DFT results

CaNiAlSi2 [I-4m2] by mBEEF -> calculated band gap 0.0 eV
Pb5HgS6 [P-3m1] by HSE12 -> calculated band gap 1.1 eV